First-principles data

| formula | symmetry | system | method | remark | result |
|---|---|---|---|---|---|
| Ga2CuAuLa | Cmme | lithium dopant on a gold site (LiAu), site fraction 1/6 | AM05 | doubtful: it includes the strain energy of another functional's geometry | energy of substitution 0.49 eV |
| InCu8 | I4/mmm | (100) surface plane, slab thickness = 7.8 Å | HSE06 | doubtful: it includes the strain energy of another functional's geometry | E_surf 1.38 J/m² |
| MgNi2In | P4/mmm | Cu substituting for Mg, 1 in 8 | optB88-vdW | - | density of states within about 0.4 eV of the Fermi energy 0.535 states/eV per atom |
| Mn3Nb2Ti | P4/mmm | (110) surface plane, slab thickness = 4.2 Å | PBEsol | doubtful | spin polarization near the Fermi level -27.75 % |
| potassium calcium bromide (KCaBr3) | R-3 | (11-20) surface plane, slab thickness = 7.6 Å | HSE12 | - | E_vac − E_CBM 1.96 eV |
| Sn6SiGe7 | R3m | Pb substituting for Sn (site 3 of 6), 16.7% Pb | HSE06 | - | calculated ε(lowest unoccupied) − ε(highest occupied) 0.000 eV |
| VTiO4 | I41md | (100) surface plane, slab thickness = 9.7 Å | TM | doubtful: it includes the strain energy of another functional's geometry | E_surf 0.72 J/m² |
| Ba2CN2Br2 | C2/m | Se substituting for Br, 1 in 8 | PBEsol+D3 | - | cell spin magnetic moment 1 μ_B; maximum local spin moment 0.724 μ_B |
| ZnRh2La2 | C2/c | (001) surface plane, slab thickness = 3.8 Å | r2SCAN | - | E_surf 1.16 J/m² |
| Al2In4B2Sb7As | Imm2 | - | r2SCAN | - | formation enthalpy 0.09 eV atom⁻¹ |
| Ga2AgPd8 | C2/m | (110) surface plane, slab thickness = 7.6 Å | r2SCAN+SOC | - | workfunction 4.61 eV |
| tetragonal Cu3AsS4 | - | lead dopant on an arsenic site (PbAs), site fraction 1/4 | HSE06 | - | energy of substitution 0.70 eV |
| K2HTiF7 | P21/m | sulfur dopant on a fluorine site (SF) (site 2 of 5), site fraction 1/28 | PBEsol | - | calculated ε(lowest unoccupied) − ε(highest occupied) 0.865 eV |
| pyrite-type GeN2 | Pa-3 | beryllium dopant on a germanium site (BeGe), site fraction 1/16 | PBEsol | - | energy of substitution 0.37 eV |
| GeSi5 | P2 | indium dopant on a germanium site (InGe), site fraction 1/8 | HSE06 | - | calculated max. energy gap near EF 0.867 eV; calculated ε(lowest unoccupied) − ε(highest occupied) 0.000 eV |
| In2Cu2NiPdZr2 | P-4m2 | cobalt dopant on a nickel site (CoNi), site fraction 1/4 | PBEsol | - | energy of substitution 0.51 eV |
| Al2Ir3Mn | P-3m1 | (10-10) surface plane, slab thickness = 7.3 Å | optB88-vdW | - | net spin moment 0.58 μ_B/atom |
| Al9Ru2Y3 | Immm | neutral vacancy on the aluminum sublattice (VAl) (9-fold site), 42-site supercell, all Δμ = 0 relative to the elemental phases | BEEF-vdW | doubtful: it includes the strain energy of another functional's geometry | formation energy 2.11 eV |
| TaCuRb2S4 | Fddd | neutral tantalum on the copper site (TaCu), 32 atoms/cell | HSE06 | - | calculated max. energy gap near EF 1.737 eV; calculated ε(lowest unoccupied) − ε(highest occupied) 1.737 eV |
| AlAgSTe | I212121 | bromine dopant on a tellurium site (BrTe), site fraction 1/8 | r2SCAN | - | unit cell dimension a 5.974 Å; lattice constant b 6.322 Å; c lattice constant 10.88 Å; ⟨dNN⟩ (dopant site, 4-fold coordination) 3.099 Å; volume change per atom 0.378 % |
| NbVNi6 | P-6m2 | - | HSE06 | - | calculated Eg 0.00 eV |
| Zr5C2N3 | I4/mmm | neutral vacancy on the nitrogen sublattice (VN) (site 1 of 2), 50 atoms/cell | BEEF-vdW | - | density of states within about 0.4 eV of the Fermi energy 0.275 states/eV per atom |
| Ga2V | Fddd | - | mBEEF | - | calculated Eg 0.00 eV |
| Ag2Pd6Ge | P-62m | neutral silver on the palladium site (AgPd) (13-fold site), 27 atoms/cell | PBEsol | - | density of states within about 0.4 eV of the Fermi energy 0.493 states/eV per atom |
| InAl3Sb2As2 | P1 | - | PBEsol | - | formation enthalpy -0.20 eV atom⁻¹ |
| CoFe3Ta2 | R-3m | - | r2SCAN | - | density of states within about 0.4 eV of the Fermi energy 1.085 states/eV per atom; spin polarization near the Fermi level 9.25 %; maximum local spin moment 2.493 μ_B |
| Pd2Co3Fe | P-3m1 | - | HSE06 | - | net spin moment 1.62 μ_B/atom |
| Bi3Hg4Ba4K4Sb | P-43m | - | PBEsol | - | formation enthalpy -0.64 eV atom⁻¹ |
| Mo3Ge2Si4 | I4/mmm | - | r2SCAN+D3(BJ)-ATM | - | density of states within about 0.4 eV of the Fermi energy 0.125 states/eV per atom |
| Fe3Sr4LiO12 | Im-3m | - | HSE12s | - | maximum local spin moment 3.336 μ_B |
| GaCuTi4N2 | P-6m2 | - | r2SCAN | - | density of states within about 0.4 eV of the Fermi energy 0.515 states/eV per atom |
| SbSe2 | P-3m1 | sheet, 5 layers | rVV10 | - | cleavage energy Ecl 0.53 J/m² |